Calculated properties

crystal	symmetry	system	experiment	theory	remark	result
Mg2SrF6	P-3m1	-	-	DFT (PBEsol)	-	mean atomic volume 12.0 Å³ per atom
Nb2LiNaO6	R3	[0001]–[11-20] shear strain: +1.5%	-	PET-OMat-S (machine-learned potential)	-	E_strained − E_unstrained 0.264 meV atom⁻¹; shear stress 0.443 GPa
Si3Fe	Fm-3m	-	-	r2SCAN meta-GGA	-	mean atomic volume 11.9 Å³ per atom
NbHf2IrO8	Cmm2	+2.4% strain along [100], no Poisson relaxation	-	DFT-LDA	doubtful	CBM effective mass 0.63 m0
S	P3_121	-	S (orthorhombic, Fddd): bulk modulus = 7.7 GPa	DFT-LDA	doubtful: it relaxed to a cell whose proportions differ from the given one's by over 8%	compression modulus 33 GPa
Sn3GeO8	P2	-1% uniaxial strain along [010]	-	DFT (PBE)	-	CBM effective mass 0.13 m0
OsNbLi2S6	R-3	-	-	DFT (PBEsol)	-	mean atomic volume 17.1 Å³ per atom
SbIn	C2/m	-	-	DFT (PBEsol)	-	average distance from the Sb site to its 12 nearest neighbors 3.390 Å